Simulation summary

Crystal; Case; Theory; Remark; ¹⁷O quadrupole coupling constant (C_Q) [MHz]
amorphous InGaZnO4 of low density (5.53 g/cm³); O atom (bonded to 1 In, 1 Ga and 2 Zn at 1.95 to 2.14 Å), defect-free, quenched sample 7; HSE06 on r2SCAN geometries; "such values missed their lab check; a learned potential made the glass"; 2.06